HSE06 gives Ru on Si's site in 4H-SiC [P63mc] (4H polytype, charge +1, spin 1/2, on the hexagonal site of Si, about C1 symmetry, nucleus: Si with 4 C at 1.87 to 1.92 Å, 3.1 Å from the atom with the most spin) (remark: sensitive to the k-mesh; the isotropic part lacks core polarization) a ²⁹Si a<sub>iso</sub> of -31.4 MHz and an axial spin-dipolar term b of the ²⁹Si A-tensor (A∥ = a<sub>iso</sub> + 2b) of -4.00 MHz.